| compound | symmetry | theory | modulus of rigidity [GPa] | modulus of elasticity [GPa] | lab value |
|---|---|---|---|---|---|
| BaO | P-43m | r2SCAN meta-GGA | 11 | 29 | BaO (Fm-3m): shear modulus 36 GPa (298 K) |
| full-Heusler GaCrCo2 | - | r2SCAN meta-GGA | 94 | 246 | - |
| CeYO3 | Pnma | r2SCAN meta-GGA | 63 | 165 | - |
| Be3Rh5Co4 | P4/mmm | DFT (PBEsol) | 106 | 276 | - |